Calculated properties

Task: estimate the transition-state theory on r2SCAN+rVV10 result for the reaction SiH2(NEt2)2 → SiH(NEt2)2* + H* (SiH2(NEt2)2 = bis(diethylamino)silane) at a full inhibitor layer of butanethiol (bound by BuSH → C4H9S* + ½ H2; 5.9 per nm²) on bare Mo(110) (1.54 nm² cell, gas at 10 Pa) (remark: not checked against measurements; a surface atom is drawn up, over an unknown barrier; from a constrained structure, not a true saddle; with estimated vibrations).
Answer: log10 of the prefactor of the reaction from the adsorbed state in s⁻¹ (250 °C) 11.7 and log10 of the rate constant of the reaction from the adsorbed state in s⁻¹ (250 °C) -50.2

Q: What does RPBE ΔSCF on r2SCAN+rVV10 geometries give for a surface Ru atom (bonded to 6 Al and 4 Ru, and to F of the adsorbate; level with the adsorbate-free surface's top heavy atom) beside intact adsorbed TiF4 on pristine RuAl(110) (adsorption density 1.00 nm⁻²) (remark: its lab check passed, but had no case like this; its calibration, in a metal, may not carry over)?
A: The core-level Ru 3d5/2 binding energy (from the Fermi level, calibrated to one measured line) is 278.73 eV.

Q: What does r2SCAN+rVV10 give for Be/Si co-substituted wurtzite GaN with cation-site fractions of 25% Be and 25% Si (relaxed lattice parameters and positions (zero stress), one Ga24Be12Si12N48 SQS, no configurational averaging)?
A: The mean Bader charge of Ga is 1.67 e, the mean Bader charge of Be is 1.73 e, the mean Bader charge of Si is 3.15 e and the mean Bader charge of N is -2.06 e.

Q: What does r2SCAN give for the Si_Hf–O_i pair in monoclinic HfO2 (space group P21/c, no. 14) (minimum-energy configuration at every charge state) (remark: not checked against measurements)?
A: The relaxation volume (charge +1, Fermi level at the valence band top) is 0.1 Å³ and the relaxation volume (charge +1, Fermi level at the conduction band bottom) is 1.0 Å³.

Q: What does ωB97M-V//r2SCAN+rVV10 give for BF3 on the dehydroxylated, siloxane-bridged α-quartz SiO2(0001) surface (molecular adsorption, coverage 0.70 nm⁻²) (remark: not checked against measurements)?
A: The adsorption energy (negative if bound) is -0.29 eV.

Q: What does r2SCAN+rVV10//rev-vdW-DF2 give for the (001) surface of Rh2Si (space group Pnma) (outer planes as cut: Si/Rh/Rh/Si at depths of 0.0/0.7/1.5/2.1 Å, axes: 5.5 × 3.9 × 7.4 Å) (remark: not checked against measurements)?
A: The work function is 4.89 eV.

Q: What does LAK on r2SCAN geometries give for an O atom (bonded to 2 In and 1 Ga; 3.39 Å from the defect) at interstitial H (charge -1; as a hydroxyl; nearest metals Ga at 2.3 Å, Ga at 2.6 Å, In at 2.9 Å, Ga at 2.9 Å and Zn at 3.0 Å) in amorphous InGaZnO4 (cooled at 270 K/ps) (remark: such values missed their lab check; a learned potential made the glass; metals trap two of the electrons, and in HSE06 such forms are almost never as stable as charge +1; includes a lasting rearrangement of the glass)?
A: The quadrupole coupling C_Q of ¹⁷O is 5.37 MHz.

Q: What does transition-state theory on r2SCAN+rVV10 give for trimethylamine adsorbed on clean (0001) surface of ruthenium (1.01 nm² slab cell, gas phase at 10 Pa)?
A: The log10 of the equilibrium fractional coverage by the intact molecule, ignoring reactions (250 °C) is 0.0.

Task: estimate the TASK on r2SCAN geometries result for the 3C polytype of SiC (F-43m) in which bismuth substitutes for 0.926% of the carbon atoms (4.5×10²⁰ dopants per cm³) (periodic neutral impurities, r2SCAN lattice of the undoped host, spin-orbit coupling neglected) (remark: not checked against measurements).
Answer: shift of the conduction band edge on doping (aligned at the host's cores) -0.069 eV, spectral weight kept by the conduction band edge 97 % and share of the conduction band edge on Bi 1.4 %

Q: What does scalar-relativistic r2SCAN give for the rhodium–cesium neutral-atom pair in isolation (lowest electronic state located, positive if the negative end points away from Cs)?
A: The dipole moment (0.35 Å apart) is -4.34 D, the dipole moment (0.4 Å apart) is -4.72 D, the dipole moment (0.45 Å apart) is -4.59 D, the dipole moment (0.5 Å apart) is -3.59 D, the dipole moment (0.6 Å apart) is 0.58 D and the dipole moment (0.7 Å apart) is 0.66 D.

Q: What does r2SCAN give for a Ti vacancy in a stack of amorphous HfO2 between TiN(001) electrodes (interface 1, first electrode layer from the oxide, 5 nitrogen and 1 oxygen neighbours, N = 8.6×10¹³ cm⁻²) (remark: one site in one model; not checked against measurements)?
A: The formation energy at the electrode's Fermi level (against hcp Ti) is 4.22 eV.

Task: estimate the rev-vdW-DF2 result for the decomposition of adsorbed CO2 to adsorbed CO and adsorbed O on the silicon-terminated (10-11) face of hexagonal MoSi2 (remark: this method missed its lab check).
Answer: activation barrier from the adsorbed reactant 0.40 eV and energy of the transition state relative to the gas-phase reactant -0.23 eV